DFT results

formula; case; method; remark; result
polar o-phase ZrO2 (Pca2_1) doped with Al on 6.25% of cation sites, with 1.56% of the O sites vacant for charge compensation and a further 3.12% vacant uncompensated; zero external stress, single Zr30Al2O61 SQS cell, concerted ferroelectric switching by O migration across the cation layers via Pbcm; r²SCAN; not checked against measurements; "transition-state energy for polarization switching, relative to the initial polar state 150.9 meV per formula unit; reaction energy of polarization switching, E_final − E_initial, without dopant rearrangement 55.0 meV per formula unit; Ps = ΔP/2 along the c axis 72.3 μC/cm2"
polar orthorhombic (Pca21) ZrO2 with Ti on 9.38% of the cation sites; zero stress, single Zr29Ti3O64 SQS, homogeneous polarization switching via the tetragonal phase; GGA-PBEsol; not checked against measurements; "transition-state energy for polarization switching, relative to the initial polar state 34.1 meV per formula unit; reaction energy of polarization switching, E_final − E_initial, without dopant rearrangement 3.8 meV per formula unit; Ps = ΔP/2 along the c axis 51.6 μC/cm2"
wurtzite Al0.75Sc0.25N with Lu on 2.08% of the cation sites; stress-free, one quasi-random Al35Sc12LuN48 cell, uniform polarization reversal through the layered hexagonal structure; GGA-PBEsol; not checked against measurements; "transition-state energy for polarization switching, relative to the initial polar state 86.4 meV per formula unit; reaction energy of polarization switching, E_final − E_initial, without dopant rearrangement 6.5 meV per formula unit; Ps = ΔP/2 along the c axis 114.7 μC/cm2"
polar orthorhombic (Pca21) Hf0.5Zr0.5O2 with In on 12.5% of the cation sites and compensating vacancies on 3.12% of the O sites; stress-free, one quasi-random Hf14Zr14In4O62 cell, lowest unconstrained path found for polarization reversal in 32 formula units; r2SCAN+rVV10; not checked against measurements; transition-state energy for polarization switching, relative to the initial polar state 24.9 meV per formula unit
Pca2₁ ZrO2 with Ge on 12.5% of the cation sites, clustered on neighbouring sites; free of stress, Zr28Ge4O64 per cell, coherent 180° polarization switching through the tetragonal (t) phase; r²SCAN; not checked against measurements; "transition-state energy for polarization switching, relative to the initial polar state 24.1 meV per formula unit; reaction energy of polarization switching, E_final − E_initial, without dopant rearrangement -0.1 meV per formula unit; Ps = ΔP/2 along the c axis 34.5 μC/cm2"
polar orthorhombic (Pca21) ZrO2 with Nb on 3.12% of the cation sites and N on 1.56% of the anion sites; stress-free, one SQS (Zr31NbO63N), homogeneous switching, polar layers become spacers and spacers become polar; GGA-PBEsol; "not checked against measurements; another path to the same state is lower"; transition-state energy for polarization switching, relative to the initial polar state 103.0 meV per formula unit
Ga/Nb co-substituted Pca2₁ Hf0.5Zr0.5O2 (Ga on 12.5% of cation sites, Nb on 12.5% of cation sites); zero stress, single Hf12Zr12Ga4Nb4O64 SQS, homogeneous polarization switching via the tetragonal phase; HSE06 on r2SCAN+rVV10 geometries; "not checked against measurements; the tetragonal structure is distorted"; transition-state energy for polarization switching, relative to the initial polar state 10.1 meV per formula unit
HfO2 in the polar orthorhombic Pca2_1 phase; (001) thin film, +1% biaxial misfit strain, collective polarization reversal with O²⁻ moving across the cation layers, via space group Pbcm; r2SCAN+rVV10; not checked against measurements; "transition-state energy for polarization switching, relative to the initial polar state 169.6 meV per formula unit; Ps = ΔP/2 along the c axis 69.2 μC/cm2"